Formula & Space group & Theory & Result \\
\hline
HfTaCo2Ir2Zn2 & P-4m2 & DFT (r2SCAN) & mean net atomic charge of Hf from Bader analysis 1.68 e; mean net atomic charge of Ta from Bader analysis 1.46 e; mean net atomic charge of Co from Bader analysis -0.23 e; mean net atomic charge of Ir from Bader analysis -1.63 e; mean net atomic charge of Zn from Bader analysis 0.29 e \\
RbRh$_{5}$S$_{8}$ & C2/m & DFT (r2SCAN) & bulk elastic modulus 77 GPa \\
Rb$_{2}$CaCe$_{2}$S$_{6}$ & C2/m & r2SCAN+rVV10 & ΔH$_{f}$ -2.0 eV atom⁻¹ \\
Ni$_{2}$IrGe & P4/mmm & DFT (r2SCAN) & 450 nm reflectance 60 %; 550 nm reflectance 61 %; 633 nm reflectance 64 %; 650 nm reflectance 63 % \\